Ti3Al5 [Pmmm], point defect V_Al^× (site 2 of 4), supercell of 32 atoms, under aluminum-rich conditions / MACE-MPA-0 (machine-learned potential) / formation enthalpy 1.7 eV
LiBSe2(11-20) surface [P3m1], d_slab = 3.5 Å / PBE (remark: doubtful: it includes the strain energy of another functional's geometry) / E_surf -0.2 J m-2
Hf2Te2H3F [Fmmm] / PBEsol / ΔEf -0.6 eV atom⁻¹
In2AlAs3 [I-4m2], point defect V_As^× (next to 4 In), supercell of 30 atoms / r2SCAN (remark: doubtful: the moment doesn't fit the electron count, so bands are partly filled on this k-mesh) / total spin moment per cell 0.742 μB / largest on-site spin moment 0.047 μB
PtAuSn8(100) surface [C222], d_slab = 12.9 Å / WC (remark: doubtful: the cells may differ in a second way, such as a distortion that only some of them made, so their differences needn't come from the stated change) / WF 4.1 eV
Mg2Fe2Cl2I5Br, nanosheet / HSE06 (remark: doubtful: the run may have ended in a false, metastable or unconverged electronic or spin state) / calculated Eg 2.7 eV
LaBiAl2O6 [R32], point defect Mg_Bi, 1-in-4 replacement / MACE-MPA-0 (machine-learned potential) / substitution energy -2.6 eV
CdInAlS4, point defect V_S^× (next to 3 Cd and 1 In) in a sheet, supercell of 28 atoms / HSE06@PBE (remark: doubtful) / valence band maximum below the vacuum level 5.4 eV
LiAg2Cd [Fm-3m], (110) surface, 4.7 Å film / PBE (remark: doubtful) / electronic DOS in a window of about ±0.2 eV centered on the Fermi energy 0.384 states/eV per atom
Sn3CGe2 [P3m1] / PBEsol / lattice parameter along the a axis 4.062 Å / lattice parameter c 10.14 Å
Ag6GaSn [P-6m2] / PET-OMat-S (machine-learned potential) / incompressibility 74 GPa
Fe5Ni2(100) surface [C2/m], d_slab = 12.2 Å / r2SCAN / electronic DOS in a window of about ±0.2 eV centered on the Fermi energy 0.800 states/eV per atom / spin polarization P close to the Fermi level -64.33 % / largest on-site spin moment 2.909 μB
body-centered cubic gold / PBEsol / electronic DOS in a window of about ±0.4 eV centered on the Fermi energy 0.277 states/eV per atom
digallium pentatelluride(100) surface [I4/m], d_slab = 3.9 Å / LDA (remark: doubtful: it includes the strain energy of another functional's geometry) / E_surf 0.4 J m-2
CuPt-ordered In0.5Ga0.5Sb(11-20) surface, d_slab = 4.5 Å / PET-OMat-S (machine-learned potential) / E_surf 0.3 J m-2
CdIn2Se4 [P-42m], Au substituting for Cd, 1 in 4 / rSCAN (remark: doubtful: it includes the strain energy of another functional's geometry) / substitution energy 2.4 eV